hexagonal GeC (P6̄m2, #187), -1% biaxial strain parallel to (0001) by DFT-HSE06 -> calculated band gap 1.2 eV
orthorhombic Sc₃SeP₂ (Immm, #71) by PET-OMat-S (machine-learned potential) (remark: without LO-TO splitting) -> maximum zone-center phonon frequency (no LO-TO splitting) 325 cm⁻¹
Ba2AgCuTe2F2 (P-4m2), at 3 GPa by M06-2X -> calculated band gap 5.1 eV
SrLa2Ga3 (P4/mmm) by PET-OMat-S (machine-learned potential) -> ΔE_f -0.5 eV per atom
YCuPdIn (F-43m) by LAK (remark: doubtful: it includes the strain energy of another functional's geometry) -> ΔE_f -0.5 eV per atom
hexagonal AlCu (P6/mmm, #191), ε_[11̄00] = -2.4%, uniaxial by HSEsol (remark: doubtful: differences from other cells or methods may come from unequal k-meshes, smearings or other settings; without LO-TO splitting) -> maximum zone-center phonon frequency (no LO-TO splitting) 358 cm⁻¹
cubic ordered Cd₀.₇₅Zn₀.₂₅S (P4̄3m, #215) by DFT-HSE06 -> calculated E_g^dir 2.355 eV
monoclinic ordered La₂Sc₂Se₀.₅S₀.₅ (C2/m, #12) by DFT-PBEsol -> atomic volume 26 A^3/atom